Calculated properties

At the r2SCAN level, a (100)-oriented surface of xenotime erbium(III) phosphate shows a surface energy of 0.81 J/m^2.